Calculated properties

| Crystal | Space group | System | Method | Remark | Result |
|---|---|---|---|---|---|
| (101)-oriented alpha-cristobalite SiO₂ with 4.9 Q3 Si-OH surface sites per nm² | - | gain peak (mostly the O-H stretch of OH bonded to Mg and Si) in the infrared difference spectrum (after less before, reacting groups only, field normal to the surface, 20 cm-1 line width) of the step Mg-O-H* + HfCl4 → Mg-O-HfCl3* + HCl (earlier: MgCp2 binds at O-H and loses Cp as CpH, then H2O replaces the grafted group's Cp with OH, releasing CpH), lateral cell size 1.6 nm² | r2SCAN+rVV10 | such values missed their lab check in r2SCAN+rVV10; other bonds also changed, which the equation doesn't show; the product may have lower forms | harmonic wavenumber 3740 cm-1 |
| cluster of 4 cobalt atoms on hydroxylated monoclinic HfO₂(1̄11) with terminal and bridging OH densities of 2.3 and 2.3 per nm² | - | most stable cluster geometry obtained, surface reaction not included | r2SCAN+rVV10 | this method missed its lab check; the reference is hcp Co, though this method puts fcc lower | energy per atom relative to the bulk metal 1.90 eV |
| H interstitial in 3:1:2 (In:Hf:Zn) amorphous In-Hf-Zn oxide | - | number of atoms: 145, sample index: 1 | r2SCAN meta-GGA | a learned potential made the glass; not checked against measurements; the RPA puts such levels lower in energy | transition level below conduction band (+1/-1, between each charge's most stable site, counting only the hydride at -1) -0.63 eV; transition level below conduction band (+1/-1, between each charge's most stable site) -0.30 eV |
| bare (0001) face of beta-Si₃N₄ | - | C atom (in C6H18N3Si; bonded to 3 H and N; C-N 1.50 Å; one of 4 alike) of reacted SiH(NMe2)3 (split into C6H18N3Si (on N and Si) and H (on N)), surface concentration Γ = 0.67 nm⁻² | r2SCAN ΔSCF on r2SCAN+rVV10 geometries | its lab check passed, but had no case like this; the surface is metastable, as it has a lower form; other products may be lower | core-level C 1s binding energy (from the vacuum level of the adsorbate-free surface, calibrated to one measured line) 291.23 eV |
| theta-Al₂O₃ | - | defect pair of a Mg-for-Al substitution and the Al vacancy, charge -1, spin 3/2, on the Al site with 4 O at a mean 1.77 Å and the Al site with 6 O at a mean 1.93 Å, about Cs symmetry, nucleus: O with 3 Al at 1.93 to 1.97 Å, 8.94 Å from the atom with the most spin | HSE06 hybrid DFT | the ground state is unsure | net p spin on the atom (in its PAW sphere) 0.671 electrons |
| a 2-atom Ag cluster on bare RuAl(110) | - | lowest form found, unreacted with the surface | GGA-PBEsol | the same calculation in r2SCAN+rVV10 missed its lab check | binding energy per atom against isolated adatoms (positive if bound) 0.13 eV; energy to detach one atom as an isolated adatom 0.26 eV; energy per atom relative to the bulk metal 0.17 eV; binding energy per atom against free atoms (positive if bound) 2.92 eV |
| reaction N₂H₄* → NH₂NH* + H* on Ru(101̄5) precovered with 1.2 DMBD per nm² | - | 1.69 nm² cell, dmbd: 2,3-dimethylbutadiene | optB88-vdW//rev-vdW-DF2 | the same calculation in rev-vdW-DF2 missed its lab check on clean surfaces' barriers; any barrier to entering the layer is left out | energy of the transition state relative to the gas-phase reactant -1.18 eV |
| nitrogen outdiffusion at the tungsten (110) surface | - | N adlayer at 10.5 at./nm² (6 at./cell), only the most weakly held atom starting below the surface, from its energetically preferred site within a depth of 2.15 Å to its preferred surface site | RPBE on rescaled rev-vdW-DF2 geometries | not checked against measurements; the saddle leads to a state with another adatom moved | overall barrier (without zero-point energy) 1.14 eV |
| AuAl | P2₁/m, monoclinic | rearranged defect that replaces one Al with Cl, unit cell angle β = 92° | r2SCAN meta-GGA | - | distance from the Cl defect atom to the nearest Au site of the perfect lattice 1.04 Å |
| 2×1-reconstructed (100) face of silicon with one hydrogen atom chemisorbed on every dimer atom | - | band of the Si-H stretch of SiH bonded to three Si (the higher in wavenumber of 2 such; one mode per cell) at the reacting site after the step Si-H* + Hf(MeCp)2Me(OMe) → Si-Hf(MeCp)2(OMe)* + CH4, lateral cell size 1.2 nm² | rev-vdW-DF2 | not checked against measurements; the product may have lower forms | infrared intensity (per cell, field normal to the surface) 9.0 km/mol |
| 4H-SiC | P6₃mc, hexagonal | defect pair of a Sc-for-Si substitution and O at an interstitial site, 4H polytype, charge 0, spin 1/2, on the quasi-cubic site of Si, about Cs symmetry, nucleus: C with 3 Si at 1.82 to 1.84 Å and 1 Sc at 2.11 Å, 3.18 Å from the atom with the most spin | HSE06 hybrid DFT | - | isotropic ¹³C hyperfine coupling a 5.08 MHz; axial ¹³C hyperfine coupling b (A∥ = a + 2b) 3.47 MHz; net spin on the atom (in its Voronoi cell) 0.029 electrons; net s spin on the atom (in its PAW sphere) 0.001 electrons; net p spin on the atom (in its PAW sphere) 0.015 electrons |
| InGaZnO₄ | - | O recoil, layered, Ga/Zn-ordered structure, axes b < a < c, bonded to 1 Ga and 3 In, 182-atom cell at 0 K, kicked along [-1 0.76 0.51], 20° from pointing at a bonded neighbour, on a line that passes 0.8 Å from the In atom 2.1 Å ahead, one trajectory after a recoil of 29.7 eV | r2SCAN molecular dynamics | may be off, as a trajectory didn't conserve energy well | kinetic energy of the struck atom (at 312.67 fs) 0.17 eV; kinetic energy of the struck atom (at 470.16 fs) 0.10 eV; kinetic energy of the struck atom (at 702.66 fs) 0.02 eV |
| Al(C₂H₅)I₂ on η2-CuAl(001) with mixed Al/Cu termination (cell axes ordered b < c < a) | - | - | rev-vdW-DF2 | - | zero-point energy change on adsorption 0.01 eV; net Bader charge on the adsorbate -0.31 e; work function change on adsorption (one adsorbate per 1.23 nm²) 0.22 eV; highest harmonic wavenumber of the adsorbate 2995 cm-1 |
| (Mg, Zr) co-doped layered hexagonal AlN with 8.33% Mg and 8.33% Zr on the cation sites, layers held flat | - | in-plane lattice fixed to that of wurtzite (0001) at +2% biaxial strain, one Al₄₀Mg₄Zr₄N₄₈ special quasirandom structure | r2SCAN+rVV10 | - | volume per cation site 19.91 Å³; c/a ratio 1.355; mean in-plane stress (positive if tensile) -16.3 GPa |
| gaseous Mg(OH)(OtBu) | - | name: (tert-butoxo)(hydroxo)magnesium | G0W0@ωB97X-D3(BJ)//ωB97X-D3(BJ) | - | binding energy of occupied level 1 (counted from the highest, with levels of like energy grouped) 9.6 eV |
| gaseous BMe2(OPh) | - | name: dimethyl(phenoxy)borane | binary-encounter-Bethe (BEB) theory on Hartree-Fock orbitals with an ωB97M-V threshold | not checked against measurements | electron energy at the peak of the ionization cross section 77 eV |
| HfN | Fm3̄m, cubic | Sb diffusion by exchange with a vacancy, substituting for Hf, as a complex with a vacant Hf site | RPBE on r2SCAN geometries | the same calculation in r2SCAN missed its lab check | activation energy of diffusion at a fixed vacancy concentration 3.80 eV |
| MoP | P-6m2 | Li on Mo's site, rich limits set by the pure elements or spontaneous vacancies, ignoring other compounds | PBEsol on r2SCAN geometries | not checked against measurements | solution energy (Mo-rich, Li from bulk Li) 1.24 eV; solution energy (P-rich, Li from bulk Li) -0.28 eV |
| beta-Ga₂O₃ | C2/m, monoclinic | defect pair of a Be-for-Ga substitution and H at an interstitial site, charge 0, on the Ga site with 4 O at 1.84 to 1.87 Å, atom: Be with 4 O at 1.60 to 1.94 Å, part of the defect | HSE06 ΔSCF on r2SCAN geometries | such values missed their lab check, which had only other elements | core-level Be 1s binding-energy shift (relative to Be on Ga's site at charge -1) 0.63 eV |
| wurtzite GaN | P63mc | F on N's site next to interstitial H, net spin 0 μB at charge +3 and 1 μB at charge +2 | r2SCAN meta-GGA | one charge is never the lowest (negative U); the pair isn't bound at some charges; such values missed their lab check | relaxation energy (charge +3, from the geometry of charge +2) 1.16 eV |
| gaseous Mo(iPrCp)2H | - | name: hydridobis(isopropylcyclopentadienyl)molybdenum | G0W0@ωB97X-D3(BJ)//ωB97X-D3(BJ) | not checked against measurements | binding energy of occupied level 19 (counted from the highest, with levels of like energy grouped) 15.3 eV; binding energy of occupied level 20 (counted from the highest, with levels of like energy grouped) 16.6 eV; binding energy of occupied level 21 (counted from the highest, with levels of like energy grouped) 17.5 eV; binding energy of occupied level 22 (counted from the highest, with levels of like energy grouped) 17.8 eV; binding energy of occupied level 23 (counted from the highest, with levels of like energy grouped) 19.5 eV; binding energy of occupied level 24 (counted from the highest, with levels of like energy grouped) 22.1 eV |
| conversion of adsorbed Rh(acac) into adsorbed Rh(CH₃C(O)CHC(CH₂)O) and adsorbed H on Rh(100) | - | acac: acetylacetonate | harmonic transition-state theory on optB88-vdW//rev-vdW-DF2 | the same calculation in rev-vdW-DF2 missed its lab check on barriers | log10 of the forward rate constant in s⁻¹ (200 °C) 10.5; log10 of the forward rate constant in s⁻¹ (300 °C) 10.9; log10 of the forward rate constant in s⁻¹ (400 °C) 11.2; log10 of the backward rate constant in s⁻¹ (300 °C, per site at unit coverages) 7.2 |
| Zn2SnO4 | P4122 | interstitial Au | r2SCAN meta-GGA | the guest may have taken a host atom's site; this charge state isn't settled | Bader charge of the Au atom (defect charge +3) 1.16 e |
| the aqueous cleavage of the Si-O bond of Si(OH)-O at a corner of the cage Si4O6, whose other corners bear H (a cluster model of SiO2) by H3PO4 | - | 3 further explicit waters, etchant at 1 mol/L, associative path | ωB97M-V/SMD//B3LYP-D4 | this method missed its lab check | Gibbs energy of the reactant complex relative to the separated reactants (25 °C) 17.0 kJ/mol; Gibbs energy of the first transition state relative to the separated reactants (Si-O forms, 25 °C) 36.3 kJ/mol; Gibbs energy of the intermediate relative to the separated reactants (adduct, 25 °C) 29.7 kJ/mol; Gibbs energy of the second transition state relative to the separated reactants (Si-O breaks and H transfer, 25 °C) 58.3 kJ/mol; Gibbs energy of the product complex relative to the separated reactants (25 °C) -45.8 kJ/mol |
| TiSi | Pnma, orthorhombic | Ta diffusion by exchange with a vacancy, on the Ti site, paired with a V_Ti, axes b < c < a | r2SCAN meta-GGA | this method missed its lab check | activation energy of diffusion at a fixed vacancy concentration 3.96 eV |
| the aqueous cleavage of the Sn-O bond of Sn(OH)F2-OSn(OH)3 (a cluster model of SnO2) by HCl | - | 3 further explicit waters, etchant at 1 mol/L, its parts already together, a path on which the metal first binds the new group | ωB97M-V/SMD//B3LYP-D4 | this method missed its lab check; the change with temperature is unreliable; the metal has fewer neighbors than in many solids, so may react far more easily than its film; the metal may hold too few waters; ωB97M-V's barriers on metals are below measured ones; forms with a further bridge, which can be much lower, were left out | Gibbs energy barrier at 80 °C (largest rise from the reactants or any minimum reached first) 57.5 kJ/mol; log10 of the Eyring rate per bond in s⁻¹ (80 °C, 1 mol/L of preassociated etchant) 4.4 |
| CdTe | - | Ba-for-Cd substitution | HSE06 hybrid DFT | - | only stable charge 0.00 e |
| Ga-Zn-O in the amorphous phase (Ga:Zn at. ratio 5:1) | - | O atom (bonded to 3 Ga and 1 Zn; to 2 Ga and 1 Zn without the defect; 2.71 Å from the defect) at an O vacancy (charge 0; the missing O was bonded to 3 Ga; nearest metals Ga at 1.6 Å, Ga at 1.6 Å, Ga at 2.9 Å, Zn at 3.7 Å and Ga at 3.7 Å) | r2SCAN meta-GGA | such values missed their lab check; a learned potential made the glass | quadrupole coupling C_Q of ¹⁷O -2.79 MHz; field-gradient asymmetry η 0.29 |
| rutile SnO2 | P42/mnm | Al on Sn's site next to Zn on Sn's site, charge -2, spin 1/2, about Cs symmetry, nucleus: Al with 6 O at 1.88 to 2.01 Å, part of the defect, 2.01 Å from the atom with the most spin | r2SCAN on HSE06 geometries | - | quadrupole coupling eQVzz/h of ²⁷Al -1.98 MHz; net spin on the atom (in its Voronoi cell) -0.009 electrons |
| amorphous 1:1:2 indium-gallium-zinc oxide | - | In atom (bonded to 5 O at 2.07 to 2.33 Å), undefected host, quenched structure no. 7 | LAK on r2SCAN geometries | such values missed their lab check, which had only other elements; a learned potential made the glass | quadrupole coupling C_Q of ¹¹⁵In 145 MHz |
| free-standing (101)-oriented anatase TiO₂ film (I41/amd, 6 cation layers thick) | - | bare 2×1 supercell of 39 Å² with 1 Ge substituting for Ti, dopants at mid-film | LDA on r2SCAN+rVV10 geometries | not checked against measurements | solution energy (taking up rutile GeO2 and giving off rutile TiO2) 0.372 eV per Ge; magnitude of the change on doping in the vacuum-level step 0.02 eV |
| AlN | - | defect pair of a Ca-for-Al substitution and the N vacancy, in the q = +2 charge state | r2SCAN meta-GGA | such values missed their lab check | initial-state N 1s binding-energy shift from the perfect crystal (mean over 2 atoms 2.7 Å from the defect's centre, the lower in value of 2 sorts there) -0.11 eV; initial-state N 1s binding-energy shift from the perfect crystal (one atom 2.7 Å from the defect's centre, the higher in value of 2 sorts there) 0.02 eV; initial-state N 1s binding-energy shift from the perfect crystal (one atom 2.9 Å from the defect's centre) 1.30 eV; initial-state N 1s binding-energy shift from the perfect crystal (mean over 2 atoms 3.2 Å from the defect's centre, the lower in value of 2 sorts there) 1.42 eV; initial-state N 1s binding-energy shift from the perfect crystal (mean over 2 atoms 3.2 Å from the defect's centre, the higher in value of 2 sorts there) 1.48 eV; initial-state N 1s binding-energy shift from the perfect crystal (mean over 2 atoms 3.5 Å from the defect's centre) 1.16 eV |